First-principles data

DFT-r2SCAN gives Sc0.6Ga0.4O1.5 in contact with 4H-SiC (remark: a learned potential made the glass) a density ρ of the insulating film of 4.08 g/cc and an electronic dielectric constant of the gate insulator of 3.76.
DFT-r2SCAN gives P0.5Si0.5O1.64N0.41 in contact with GaN (remark: a learned potential made the glass) a density ρ of the insulating film of 2.20 g/cc and an electronic dielectric constant of the gate insulator of 2.32.
DFT-r2SCAN gives amorphous Hf2Nb2O9 on 4H-SiC (remark: a learned potential made the glass) a density ρ of the insulating film of 5.62 g/cc and an electronic dielectric constant of the gate insulator of 3.86.
DFT-r2SCAN gives Ca0.8B0.2O1.1 in contact with GaN (remark: a learned potential made the glass) a density ρ of the insulating film of 2.74 g/cc and an electronic dielectric constant of the gate insulator of 2.97.